Computed values

r2SCAN+SOC gives orthorhombic TiNb2 in Cmcm (+2% biaxial strain in the (100) plane, other dimensions held) an average DOS within approximately ±0.2 eV of the Fermi level of 1.489 states/eV per atom.

hybrid DFT (HSE06) predicts that tetragonal NdPd2Sn2 in I4/mmm (-3% uniaxial strain along [100]) (remark: doubtful) has an average DOS within approximately ±0.2 eV of the Fermi level of 0.451 states/eV per atom and a spin polarization around the Fermi energy of -5.41 %.

hybrid DFT (HSE06) predicts that orthorhombic Co5Ni3Pt2 in Amm2 (+4.5% shear strain between [010] and [001]) has an average DOS within approximately ±0.2 eV of the Fermi level of 0.295 states/eV per atom, a spin polarization around the Fermi energy of -28.92 % and a largest single-site spin moment (m_max) of 2.263 Bohr magnetons.

r2SCAN+rVV10 predicts that tetragonal Sc2Bi2TeSe in P4mm (+2% biaxial strain in the (100) plane) has an average DOS within approximately ±0.2 eV of the Fermi level of 0.109 states/eV per atom, a strain energy per atom of 4.482 meV atom⁻¹ and a ⟨σ∥⟩ (tension positive) of 1.418 GPa.